InNiSn (F-43m), neutral In-on-Ni antisite, 24-atom cell | rMS-RPBEl | density of states within about 0.4 eV of the Fermi energy 0.349 states/eV per atom
NiF3 (nickel trifluoride) (R-3), (11-20) face, 12.0 Å thick | PBEsol | largest single-site spin moment (m_max) 0.874 Bohr magnetons
Ba3Ni2O6 (I4/mmm) | PBEsol | atomic volume 14.4 Å³/atom
CaNiSi3 (I4mm) | PET-OMat-S (machine-learned potential) | arithmetic mean of the Voigt and Reuss shear moduli 46.75 GPa | E_Hill 120.4 GPa | C11 128.5 GPa | C12 72.65 GPa | C13 69.33 GPa | C33 178.3 GPa
Au8Ag3Al2 (Cmmm), aluminum-site tin (SnAl), site fraction 1/4 | r2SCAN | substitutional energy 1.24 eV
HfTaAl4 (F-43m) | r2SCAN | density of states within about 0.4 eV of the Fermi energy 0.428 states/eV per atom
Ba3Cr2S6 (R-3c), sulfur-site antimony (SbS), site fraction 1/24 | r2SCAN (remark: not the ground state) | substitutional energy 3.18 eV
AgAlSeS (I212121) | WC (remark: doubtful: it includes the strain energy of another functional's geometry) | E_f -0.68 eV/atom
InGa3N3As(010) surface (Cm), 3.5 Å thick | HSE06 (remark: doubtful: it includes the strain energy of another functional's geometry) | surface energy 0.26 J/m^2
Hf2NiAg3(110) surface (P4mm), 9.7 Å thick | PBEsol | average nearest-neighbor distance ⟨d_NN⟩ 2.690 Å | slab thickness between the outermost nuclei 7.362 Å | shortest interatomic distance 2.508 Å
YVO3 (Pnma), yttrium-site barium (Ba(Y)), dopant: Ba, 25% | r2SCAN | M_tot per cell 7 Bohr magnetons | largest single-site spin moment (m_max) 1.493 Bohr magnetons
In4Ga2AlP7 (Cm), neutral Ga vacancy (site 1 of 2), 42-atom cell, from the pure elements | PBEsol | defect formation energy 4.45 eV
BeHfSi (P6_3/mmc), silicon-site germanium (GeSi), site fraction 1/24 | r2SCAN | substitutional energy 0.30 eV
Ti3TaSn2(10-10) surface (P-3m1), 12.1 Å thick | HSE06 | work function φ 4.22 eV
In2GeSTe2 (P3m1), neutral Te vacancy (next to 6 In), 24-atom cell, from the pure elements | PET-OMat-S (machine-learned potential) | defect formation energy 0.95 eV
Ca3PdCu(010) surface (P2_1/m), 4.2 Å thick | PBEsol | surface energy 0.68 J/m^2